With optB88-vdW, we obtain for W2Mo3Ni [Pmmm] (remark: doubtful: it includes the strain energy of another functional's geometry) a formation energy of 0.30 eV/atom.
Calculations on Al₃Ba₂Cd₄Cu [P-4m2] with rev-vdW-DF2 yield a density of states within about 0.2 eV of the Fermi level of 0.482 states/eV per atom.
Calculations on Al₂CoCu₃Hf₂ [P3m1] (under uniaxial strain of -1.6% in the [11-20] direction) with DFT (PBEsol) yield a density of states within about 0.2 eV of the Fermi level of 0.526 states/eV per atom, an energy relative to the unstrained cell of 2.428 meV/atom and a uniaxial stress, positive in tension of -3.297 GPa.
With DFT (r2SCAN), we obtain for MgZrPd2 [Cmmm] a volume of 17.3 Å³/atom.